With PET-OMat-S (machine-learned potential), we obtain for a two-dimensional crystal of ordered In$_{0.5}$Ga$_{0.5}$Se (uniaxially strained in-plane by +0.8%, normal to a shortest lattice vector) a lowest optical phonon at the zone centre (negative if imaginary) of 41.01 cm⁻¹.
Calculations on Al$_2$NP (#160) ((0001) plane strained biaxially by +1.5%) with DFT (PBE) yield a lowest optical phonon at the zone centre (negative if imaginary) of 151.9 cm⁻¹.
With SevenNet-0 (machine-learned potential), we obtain for yttrium tantalate (YTaO$_4$) (#115) a lowest optical phonon at the zone centre (negative if imaginary) of -133.8 cm⁻¹.
Calculations on ZrNbN$_2$ (#123) ((001) plane strained biaxially by +1.2%) with DFT (PBE) yield a lowest optical phonon at the zone centre (negative if imaginary) of 144.8 cm⁻¹.
With PET-OMAD-S (machine-learned potential), we obtain for Au$_2$CuInSn (#156) a lowest optical phonon at the zone centre (negative if imaginary) of 50.60 cm⁻¹.
Calculations on Nb$_2$TiHfO$_8$ (#47) with PET-OMat-S (machine-learned potential) yield a lowest optical phonon at the zone centre (negative if imaginary) of -138.0 cm⁻¹.
With PET-MAD-S 1.6 (machine-learned potential), we obtain for a sheet of WMoSe4 (+1% biaxial strain in its plane) a lowest optical phonon at the zone centre (negative if imaginary) of 99.64 cm⁻¹.
With DFT (PBEsol), we obtain for KGaSiO4 (P63) a lowest optical phonon at the zone centre (negative if imaginary) of -27.67 cm⁻¹, a mean electronic relative permittivity of 2.658, a long-wavelength refractive index (mean over directions) of 1.630 and a birefringence (extraordinary less ordinary index) of -0.016. Experimentally, KGaSiO4 (phase not stated) has a refractive index of 1.569 (at 589 nm, middle principal value).
Calculations on TiSiCSn (Pmn21) with MACE-MPA-0 (machine-learned potential) (remark: doubtful: it relaxed to a cell whose proportions differ from the given one's by over 8%) yield a lowest optical phonon at the zone centre (negative if imaginary) of 43.50 cm⁻¹.
Calculations on GaBN$_2$ (#115) with PET-OMAD-S+D3(BJ) (machine-learned potential) yield a lowest optical phonon at the zone centre (negative if imaginary) of 329.4 cm⁻¹.
Calculations on paraguanajuatite (bismuth selenide) (at 6 gigapascals) with optB88-vdW yield a lowest optical phonon at the zone centre (negative if imaginary) of 51.62 cm⁻¹.
With MACE-MPA-0 (machine-learned potential), we obtain for BaSrNb2O6 (P4/mmm) a lowest optical phonon at the zone centre (negative if imaginary) of 46.94 cm⁻¹.